Simulation summary

gallium phosphide (GaP), v_Ga–H_i complex, charge 0, spin 1, about C3v symmetry, nucleus: P with 4 Ga at 2.36 to 2.37 Å, 3.9 Å from the atom with the most spin, mean of 3 alike / r2SCAN on HSE06 geometries / net spin on the atom (in its Voronoi cell): 0.032 electrons
4H-SiC in P63mc, Be on Si's site next to interstitial H, 4H polytype, charge 0, spin 1/2, on the quasi-cubic site of Si, about C1 symmetry, nucleus: Si with 4 C at 1.87 to 1.90 Å, 1.87 Å from the atom with the most spin / HSE06 hybrid DFT / net spin on the atom (in its Voronoi cell): 0.004 electrons / net s spin on the atom (in its PAW sphere): -0.002 electrons / net p spin on the atom (in its PAW sphere): -0.002 electrons / net d spin on the atom (in its PAW sphere): 0.008 electrons